Relaxed structures from a DFT study of these cases:
- solid Mo(iPr-guan)(NtBu)2Cl; molecular crystal, hypothetical packing copied from the W analogue
- gaseous Mo(iPr-guan)(NtBu)2Cl; hypothetical packing copied from the W analogue

They can include metastable forms, forms that only their symmetry keeps from distorting, and reference structures, such as a clean host or a free molecule. Many lattices were held, and may come from another functional.

The crystal (MoC17H38N5Cl), relaxed in rev-vdW-DF2 with the lattice free:
{"group": "C2/c", "cell": {"a": 15.328, "b": 9.479, "c": 32.279, "beta": 102.22}, "sites": [["C", "8f", 0.001, 0.2556, 0.4974], ["C", "8f", 0.0065, 0.1275, 0.6309], ["C", "8f", 0.0113, 0.2707, 0.806], ["C", "8f", 0.0236, 0.2704, 0.8544], ["C", "8f", 0.089, 0.26, 0.0339], ["C", "8f", 0.0992, 0.179, 0.2139], ["C", "8f", 0.1024, 0.1315, 0.0634], ["C", "8f", 0.1225, 0.2964, 0.8753], ["C", "8f", 0.1241, 0.4297, 0.2402], ["C", "8f", 0.1494, 0.3179, 0.2105], ["C", "8f", 0.1756, 0.4674, 0.0637], ["C", "8f", 0.1787, 0.0093, 0.456], ["C", "8f", 0.1852, 0.4824, 0.9886], ["C", "8f", 0.1994, 0.2172, 0.5828], ["C", "8f", 0.2431, 0.3371, 0.6115], ["C", "8f", 0.246, 0.1994, 0.3417], ["C", "8f", 0.2492, 0.2075, 0.779], ["Cl", "8f", 0.0608, 0.3277, 0.3968], ["H", "8f", 0.0018, 0.1255, 0.9038], ["H", "8f", 0.0075, 0.157, 0.516], ["H", "8f", 0.0089, 0.3451, 0.5197], ["H", "8f", 0.0266, 0.1956, 0.2043], ["H", "8f", 0.0335, 0.0414, 0.8596], ["H", "8f", 0.0362, 0.3699, 0.7951], ["H", "8f", 0.0486, 0.1825, 0.7957], ["H", "8f", 0.0507, 0.1279, 0.0824], ["H", "8f", 0.0519, 0.4498, 0.2317], ["H", "8f", 0.0556, 0.2598, 0.4801], ["H", "8f", 0.0596, 0.2592, 0.7094], ["H", "8f", 0.0772, 0.1069, 0.6451], ["H", "8f", 0.099, 0.0332, 0.0449], ["H", "8f", 0.1123, 0.4767, 0.9838], ["H", "8f", 0.115, 0.1401, 0.2468], ["H", "8f", 0.1186, 0.0981, 0.1931], ["H", "8f", 0.1304, 0.2016, 0.5864], ["H", "8f", 0.1317, 0.294, 0.91], ["H", "8f", 0.1417, 0.3941, 0.2734], ["H", "8f", 0.1424, 0.2565, 0.0156], ["H", "8f", 0.144, 0.4007, 0.8661], ["H", "8f", 0.1459, 0.0504, 0.9777], ["H", "8f", 0.1496, 0.0242, 0.9235], ["H", "8f", 0.1592, 0.4706, 0.7373], ["H", "8f", 0.1644, 0.1227, 0.4594], ["H", "8f", 0.165, 0.2144, 0.8654], ["H", "8f", 0.1682, 0.1358, 0.0853], ["H", "8f", 0.1888, 0.1476, 0.3938], ["H", "8f", 0.1889, 0.2802, 0.6665], ["H", "8f", 0.1975, 0.2413, 0.5492], ["H", "8f", 0.2022, 0.417, 0.475], ["H", "8f", 0.2038, 0.2941, 0.3346], ["H", "8f", 0.2095, 0.3957, 0.9711], ["H", "8f", 0.2132, 0.1093, 0.7828], ["H", "8f", 0.2135, 0.112, 0.3216], ["H", "8f", 0.2279, 0.2433, 0.7459], ["H", "8f", 0.2306, 0.2883, 0.8001], ["H", "8f", 0.237, 0.1183, 0.5909], ["Mo", "8f", 0.0765, 0.4574, 0.1209], ["N", "8f", 0.0272, 0.3827, 0.6314], ["N", "8f", 0.0999, 0.3913, 0.0588], ["N", "8f", 0.1246, 0.3647, 0.167], ["N", "8f", 0.1931, 0.4694, 0.6019], ["N", "8f", 0.2264, 0.4774, 0.0336]]}

A free molecule (17 C, 1 Cl, 38 H, 1 Mo and 5 N atoms), relaxed in rev-vdW-DF2:
62
pbc="F F F"
H -3.63 -1.152 0.465
H -4.756 -1.556 -0.86
H -4.879 0.032 -0.051
H -2.983 0.651 -3.252
H -4.582 0.9 -2.497
H -4.175 -0.686 -3.215
H -0.593 -3.061 -1.837
H 0.832 -2.39 -2.672
H -0.387 -3.318 -3.595
H 0.502 -0.371 -4.292
H -1.138 0.253 -4.587
H -0.677 -1.356 -5.21
H -2.562 2.617 -0.627
H -1.024 2.95 0.21
H -2.578 3.348 1.001
H -1.566 0.179 2.813
H -0.444 1.483 2.364
H -2.047 1.886 3.044
H 1.556 -0.932 3.042
H 1.822 -2.63 3.539
H 0.232 -2.119 2.899
H 1.724 -4.026 0.016
H 0.329 -3.934 1.125
H 1.92 -4.476 1.737
H 3.607 -2.318 0.191
H 3.847 -2.784 1.905
H 3.563 -1.072 1.462
H 1.652 1.72 3.166
H 3.09 0.9 2.498
H 3.205 2.592 3.059
H 0.574 3.652 1.845
H 1.205 4.07 0.226
H 2.155 4.463 1.689
H 3.221 2.827 -0.726
H 3.98 1.518 0.205
H 4.151 3.216 0.757
H -2.084 -1.586 -3.16
H -3.149 0.914 1.062
Cl 2.244 0.008 -2.152
N 1.094 -1.47 0.441
N 1.351 1.394 0.469
N -3.22 -0.224 -1.366
N -0.885 -0.37 -1.94
N -1.393 0.248 0.126
C -4.169 -0.742 -0.399
C -3.764 0.172 -2.651
C -0.243 -2.598 -2.773
C -0.557 -0.656 -4.368
C -2.062 2.619 0.355
C -1.503 1.191 2.385
C 1.32 -1.979 2.806
C 1.416 -3.784 1.044
C 3.296 -2.113 1.226
C 2.555 1.86 2.553
C 1.484 3.718 1.231
C 3.469 2.488 0.289
C -1.019 -1.308 -3.062
C -2.091 1.219 0.978
C 1.781 -2.326 1.381
C 2.193 2.355 1.143
C -1.874 -0.12 -1.084
Mo 0.665 0.013 -0.374

A free molecule (17 C, 1 Cl, 38 H, 1 Mo and 5 N atoms), relaxed in rev-vdW-DF2:
62
pbc="F F F"
H -3.557 -1.412 0.575
H -4.678 -1.881 -0.732
H -4.915 -0.328 0.12
H -4.253 -0.895 -3.071
H -3.158 0.521 -3.112
H -4.746 0.642 -2.304
H -0.506 -3.086 -1.869
H 0.844 -2.32 -2.745
H -0.357 -3.298 -3.639
H 0.342 -0.29 -4.3
H -1.34 0.247 -4.523
H -0.813 -1.32 -5.199
H -2.479 2.591 -0.29
H -1 2.787 0.684
H -2.603 3.097 1.418
H -1.713 -0.296 2.847
H -0.505 0.985 2.583
H -2.098 1.397 3.277
H 0.967 -1.379 3.104
H 2.379 -0.421 2.586
H 2.62 -1.978 3.434
H 2 -4.176 2.223
H 1.397 -4.105 0.54
H 0.369 -3.527 1.88
H 3.418 -2.74 -0.199
H 4.069 -2.833 1.466
H 3.846 -1.245 0.667
H 3.723 1.223 1.583
H 3.826 1.746 -0.121
H 4.207 2.901 1.196
H 0.623 3.19 2.421
H 2.309 3.666 2.757
H 1.785 1.981 3.035
H 0.825 4.05 0.024
H 2.146 3.461 -1.021
H 2.505 4.567 0.341
H -2.129 -1.672 -3.106
H -3.193 0.703 1.145
Cl 2.139 0.146 -2.213
N 1.177 -1.457 0.4
N 1.278 1.41 0.444
N -3.275 -0.408 -1.24
N -0.955 -0.416 -1.901
N -1.42 0.118 0.195
C -4.15 -1.029 -0.265
C -3.885 -0.024 -2.499
C -0.221 -2.587 -2.808
C -0.701 -0.633 -4.345
C -2.048 2.456 0.715
C -1.58 0.756 2.548
C 1.991 -1.443 2.705
C 1.404 -3.585 1.51
C 3.424 -2.253 0.787
C 3.554 2.066 0.895
C 1.669 2.854 2.376
C 1.876 3.724 0.012
C -1.078 -1.336 -3.039
C -2.126 0.986 1.142
C 1.996 -2.173 1.354
C 2.079 2.508 0.935
C -1.926 -0.24 -1.005
Mo 0.622 0.01 -0.38
